First-principles data

formula; space group; method; share of polar phonons in the pure crystal's scattering of electrons at 600 K [%]
AgPSr; P6_3/mmc, No. 194; AMSET without the carriers' screening of phonons (r²SCAN's bands fitted to HSE06's, with spin-orbit coupling); 94